First-principles data

Within DFT-HSE06, Mg2HgSSe2 (space group P3m1) is found to have an electron effective mass of 0.15 electron masses.